compound	symmetry	system	functional	remark	result
monoclinic ZrO2, space group P21/c, with Sn substituted on 37.5% of the cation sublattice	-	cell and ions relaxed to zero stress, single Zr20Sn12O64 SQS cell	r2SCAN+rVV10	the monoclinic phase is strongly distorted	Born effective charge Z* of Sn (average) 4.44 e; Born effective charge Z* of Zr (average) 5.29 e; Born effective charge Z* of O (average) -2.49 e
the reaction Ni(CH2CHCH2)Cp(g) + 6 SiH2Cl2(g) → NiSi2(s) + CpH(g) + 4 SiHCl3(g) + CH3CHCH2(g) + 3 H2(g)	-	-	rev-vdW-DF2	this method missed its lab check, putting depositions too far uphill	ΔE_elec of reaction -2.55 eV; thermodynamic driving force as ΔG of reaction at 200 °C, each gas at 1 bar -3.41 eV; thermodynamic driving force as ΔG of reaction at 300 °C, each gas at 1 bar -3.59 eV; thermodynamic driving force as ΔG of reaction at 400 °C, each gas at 1 bar -3.78 eV
imidazole adsorbed on Mo(110), with half a layer of O in threefold hollows (2×1)	-	undissociated, 0.89 molecules/nm²	rev-vdW-DF2	not checked against measurements; at best metastable, as a reacted form is lower in r2SCAN+rVV10	E_ad (negative values indicate attraction to the surface) -1.28 eV
gas-phase reaction GeMe3(Me-amd) → GeMe2(Me-amd) + Me	-	Me-amd: N,N'-dimethylacetamidinato	PBE0-D3(BJ)	-	enthalpy of bond dissociation at 298 K 323.9 kJ/mol; reaction entropy at 298 K and 1 bar 172 J/(mol K)
gaseous Fe(CO)3(OH2)	-	name: aquatricarbonyliron	ωB97X-D3(BJ)	-	smallest iron–carbon internuclear separation (central atom to ligand) 1.834 angstrom; max. central atom-ligand distance d(Fe-C) 1.840 angstrom; Fe–O distance (center to ligand) 2.122 angstrom; C–Fe–C interatomic angle 98 deg; smallest C–Fe–O bond angle 116 deg; largest C–Fe–O bond angle 124 deg
gaseous FeCl(CO)3⁺	-	quintet, cation of: tricarbonylchloroiron	r2SCAN-D4//ωB97X-D3(BJ)	-	E_el(S = 1) − E_el(S = 2) 0.09 eV
tetragonal GeO2	-	H at an interstitial site (H_i), in the q = +1 charge state	DFT (r2SCAN)	-	Bader partial charge q on one oxygen atom lying 1.0 Å from the defect center -1.30 e; Bader partial charge q on one oxygen atom lying 1.9 Å from the defect center -1.30 e; 2-atom average of the O net atomic charge (Bader) at 2.1 Å from the defect center -1.30 e; Bader partial charge q on one germanium atom lying 2.3 Å from the defect center 2.57 e; 2-atom average of the O net atomic charge (Bader) at 2.3 Å from the defect center -1.29 e; 2-atom average of the Ge net atomic charge (Bader) at 2.4 Å from the defect center 2.58 e
gas-phase DEA reaction OsOF3 + e⁻ → OsF3⁻ + O	-	-	CCSD(T)//ωB97X-D3(BJ)	not checked against measurements; a large triples correction	thermochemical onset at 0 K 2.69 eV
the reaction Ru(EtCp)2* → Ru(cyclo[C(CHCH3)CHCHCHCH])(EtCp)* + H* on Al-terminated RuAl(100)	-	-	harmonic transition-state theory on optB88-vdW//rev-vdW-DF2	the same calculation in rev-vdW-DF2 missed its lab check on barriers	log10 of the rate constant of the forward reaction in s⁻¹ at 200 °C 0.6; log10 of the rate constant of the forward reaction in s⁻¹ at 300 °C 2.7; log10 of the rate constant of the forward reaction in s⁻¹ at 400 °C 4.2; log10 of the reactive sticking probability at 300 °C -7.5
c-In2O3	-	N on the O site (NO), charge +3, spin 1, about C1 symmetry, nucleus: In with 5 O at 2.09 to 2.19 Å, 2.62 Å from the atom with the most spin	hybrid DFT (HSE06)	the isotropic part lacks core polarization	¹¹⁵In hyperfine A-tensor eigenvalue with the smallest absolute value -29.6 MHz; intermediate-magnitude principal value of the ¹¹⁵In hyperfine tensor -41.3 MHz; principal ¹¹⁵In hyperfine coupling constant of largest magnitude -42.6 MHz
La-doped wurtzite GaN with La on 8.33% of cation sites	-	fully relaxed, single Ga44La4N48 SQS, single domain	DFT (PBEsol)	not checked against measurements	piezoelectric coefficient e33 0.93 C/m2; piezoelectric coefficient e31 -0.49 C/m2; piezoelectric coefficient e15 -0.36 C/m2; e31,f -0.78 C/m2
OH⁻ attack on a Ga(OH)2(H2O)-AsH2 cluster representing GaAs with Ga–As bond rupture in aqueous medium	-	1 further explicit water, etchant at 1 mol/L, hydrolysis	PBE0-D3(BJ)/SMD//B3LYP-D4	this method missed its lab check; the metal has fewer neighbors than in many solids, so may react far more easily than its film; the metal may hold too few waters; with so few waters the separated reactants lie too high, so the etchant seems too reactive; ωB97M-V's barriers on metals are below measured ones	activation free energy at 25 °C (largest rise from the reactants or any earlier minimum) 93.8 kJ/mol; log10 of the Eyring rate constant per bond (s⁻¹) at 25 °C and 1 M etchant -3.6
amorphous Al2O3 with 7.2 OH per nm²	-	reaction [C6H5S]* + Mo(CO)6 → [C6H5S]Mo(CO)5* + CO at a full inhibitor layer of benzenethiol (bound by PhSH + OH* → C6H5S* + H2O; 2.7 per nm²), less one molecule per cell,, 1.11 nm² cell	r2SCAN+rVV10	one patch of a glass that a learned potential made; the slab has a lower form	Bader partial charge on the reacting S atom in the transition-state structure -0.58 e; Bader partial charge on the reacting Mo atom in the transition-state structure 1.46 e; Bader partial charge on the reacting C atom in the transition-state structure 1.14 e
Al6Re	Cmcm	V_AlV_Re	DFT (r2SCAN)	not checked against measurements; a lower path may exist; may depend on the cell's size; uses lower magnetic states in which it wasn't relaxed	activation volume for migration along the a axis 1.1 Å³; Vineyard attempt frequency along a 360 THz; modulus of the transition state's imaginary vibrational frequency for the jump along the a axis 3.0 THz
Al3Sc	Pm-3m	N hopping between interstitial positions, exposed to NH3 and H2 at 1 bar each, extrapolated from infinite dilution, ignoring compound formation	RPBE + harmonic transition-state theory on rescaled r2SCAN geometries and vibrations	not checked against measurements	log₁₀[Φ/(atoms m⁻¹ s⁻¹)] at 100 °C 5.9
pre-reaction complex in the gas-phase reaction of MoCl5 with Si(OCH3)(OSiH3)3 to give Mo(OSi(OSiH3)3)Cl4 and CH3Cl	-	doublet; second reactant: a molecular model of a methoxy group; surface modeled: silica	r2SCAN-D4//ωB97X-D3(BJ)	not checked against measurements	ΔH(298 K) relative to separated reactants -58.0 kJ/mol
complex of one oxygen vacancy and 2 hydrogen atoms near the a-Al2O3/a-SiO2 interface	-	2.1 Å deep in a-Al2O3, measured from interface 1	HISS	one site in one model; a metastable level in HSE06; the same calculation in HSE06 missed its lab check	(+2/+1) charge transition level above the a-Al2O3 VBM 5.27 eV; (+1/0) charge transition level above the a-Al2O3 VBM 2.29 eV
adlayer of tmeda on Co/Si-terminated CoSi(100)	-	1.17 nm² cell, tmeda: tetramethylethylenediamine	optB88-vdW//rev-vdW-DF2	not checked against measurements	coverage-averaged adsorption energy at 0.9/nm², per adsorbate, negative when stable -2.11 eV; coverage-averaged adsorption energy at 1.7/nm², per adsorbate, negative when stable -1.73 eV; coverage-averaged adsorption energy at 2.6/nm², per adsorbate, negative when stable -1.37 eV
the aqueous cleavage of the W-O bond of WO2(OH)-OWO2OH (a cluster model of WO3) by OH⁻	-	1 further explicit water, etchant at 1 mol/L, hydrolysis	PBE0-D3(BJ)/SMD//B3LYP-D4	this method missed its lab check; the change with temperature is unreliable; the metal has fewer neighbors than in many solids, so may react far more easily than its film; the metal may hold too few waters; with so few waters the separated reactants lie too high, so the etchant seems too reactive; ωB97M-V's barriers on metals are below measured ones; forms with a further bridge, which can be much lower, were left out	log10 of the Eyring rate constant per bond (s⁻¹) at 80 °C and 1 M etchant 10.6
solid Zr(NO3)4	-	molecular crystal, space group P21/c, 4 formula units per primitive cell, hypothetical packing copied from the Ti analogue	rev-vdW-DF2	-	average length of the Zr–O bonds 2.217 angstrom; minimum intermolecular O–N distance 2.86 angstrom; shortest intermolecular O···O distance 2.91 angstrom; shortest intermolecular N···N distance 3.70 angstrom; minimum intermolecular Zr–O distance 4.06 angstrom
a-InGaZnO4 model prepared by cooling at 3 K/ps	-	Ga atom (bonded to 4 O at 1.81 to 1.89 Å), defect-free quenched configuration #2	HSE06 on r2SCAN geometries	such values missed their lab check; a learned potential made the glass	⁷¹Ga quadrupolar coupling constant C_Q 9.2 MHz
perovskite CaTiO3:Zr (5 Zr_Ti per 8 f.u.)	-	P1, one SQS, σ_ij = 0	DD-PBE0 on r2SCAN+rVV10 geometries	not checked against measurements	calculated E_g 4.9 eV
wurtzite ZnO	P63mc	Ni on Zn's site, charge +1, spin 3/2, about C3v symmetry, nucleus: O with 1 Ni at 1.87 Å and 3 Zn at 2.03 Å, 1.87 Å from the atom with the most spin, mean of 4 alike	hybrid DFT (HSE06)	-	¹⁷O A-tensor eigenvalue of smallest magnitude -11.3 MHz; ¹⁷O A-tensor eigenvalue of intermediate magnitude -12.1 MHz; principal component of A(¹⁷O) with the largest absolute value -33.4 MHz; core spin-polarisation contribution to A_iso(¹⁷O) 9.60 MHz
supported Rh_6 cluster on bare GaN(10-10)	-	lowest-energy isomer identified, without surface reaction	HSE06+D3(BJ)//r2SCAN+rVV10	the same calculation in r2SCAN+rVV10 missed its lab check; a larger cell may hold a lower, longer shape; the flat form isn't level	island binding energy per atom with respect to well-separated adatoms (> 0 if bound) 0.87 eV; E_bind per atom, free-atom reference (positive = stable) 3.72 eV; E_4 + E_2 − E_N (adsorbed clusters, N the total number of atoms) 1.45 eV
amorphous In-Ga-Zn oxide (In:Ga:Zn = 2:1:2)	-	Zn atom (bonded to 4 O; 3.71 Å from the defect) at interstitial H (charge -1; as a hydroxyl; nearest metals Zn at 2.3 Å, Ga at 2.5 Å, Ga at 2.5 Å, Zn at 2.6 Å and Zn at 2.8 Å)	DFT (r2SCAN)	such values missed their lab check; a learned potential made the glass; metals trap two of the electrons, and in HSE06 such forms are almost never as stable as charge +1	C_Q (e²qQ/h) of ⁶⁷Zn 11.2 MHz; asymmetry η_Q of the quadrupole coupling tensor 0.83
an isolated pair of neutral Ti and Re atoms	-	lowest electronic state found	scalar-relativistic r2SCAN	-	energy gap between the two lowest electronic configurations found at 0.7 Å 0.81 eV; energy gap between the two lowest electronic configurations found at 1.6 Å 0.51 eV; energy gap between the two lowest electronic configurations found at 1.8 Å 0.82 eV; energy gap between the two lowest electronic configurations found at 2 Å 0.22 eV
nitrogen-on-oxygen substitutional defect in amorphous indium-gallium-zinc oxide (In:Ga:Zn molar ratio of 2:3:1)	-	O site, d(O–Ga) = 1.86, 2.06 Å and d(O–In) = 2.20, 2.23 Å in the defect-free cell, E_F = E_CBM, chemical potentials from ½N2 and ½O2	HSE06 (relaxed in HSE06)	a learned potential made the glass; not checked against measurements, and a related check on crystals missed; one site in one model	E_form, charge state +1 5.77 eV; E_form, charge state 0 4.82 eV
4H-SiC	P63mc	W on Si's site, on the quasi-cubic site of Si, net spin 1 μB at charge +1 and 2 μB at charge 0	DD-r2SCAN + one-dimensional multiphonon theory with HSE06 coupling	other routes probably dominate; such values missed their lab check badly, and real capture can be far faster	σ_n (direct multiphonon, 300 K, q = +1) 3.7e-22 cm²
gas-phase reaction SiH3(NHiPr) → SiH3(NH2) + propene	-	-	CCSD(T)//PBE0-D3(BJ)	not checked against measurements	ΔrH(298 K) 63.9 kJ/mol
aqueous oxidation of the Si-H bond of Si(SiH3)3-H (a cluster model of silicon) by peracetic acid with HF	-	1 mol dm⁻³ preassociated etchant, 3 further water molecules treated explicitly, oxidation in one elementary step	LC-ωPBE-D3(BJ)/SMD//B3LYP-D4	this method missed its lab check; B3LYP-D4 and ωB97M-V disagree, so the saddle may be misplaced	activation free energy at 25 °C (largest rise from the reactants or any earlier minimum) 157.0 kJ/mol; log10 of the reaction rate per bond in 1/s from the Eyring equation at 25 °C with the preassociated etchant complex at 1 M -14.7
free-standing (100) slab of tetragonal (P42/nmc) ZrO2 with 8 cation layers	-	Miller indices refer to a 3.6 × 3.6 × 5.2 Å cell, 2 O per 37 Å² cell on each surface replaced by 2 F each	one-shot HSE06 on r2SCAN+rVV10 orbitals and geometries	not checked against measurements	surface energy σ (mean of both faces, relative to the crystal and free HF and H2O at 0 K) -0.5 J/m^2; energy with respect to the bulk monoclinic (P21/c) phase and isolated HF and H2O molecules at 0 K -44.5 meV per cation; polymorph energy of the bulk from which the slab was cut, measured from the monoclinic (P21/c) bulk 96.6 meV per cation
Ti(NMe2)4 adsorbed on Ru(0001), with a full layer of H in fcc hollows	-	undissociated, 0.99 molecules/nm²	r2SCAN+rVV10	at best metastable, as a reacted form is lower in r2SCAN+rVV10	net Bader charge of the adsorbate 0.09 e; Δφ upon adsorption -0.77 eV